Simulation summary

IL-type (ilmenite) PrAlO3, R-3 structure at its equilibrium lattice parameters by r2SCAN+rVV10 (remark: not checked against measurements; the ilmenite-type cell's phonons weren't tested) -> mean distance between praseodymium and its coordinating neighbours 2.372 Å, CN_eff(Pr) 5.3, mean distance between aluminum and its coordinating neighbours 1.946 Å, CN_eff(Al) 6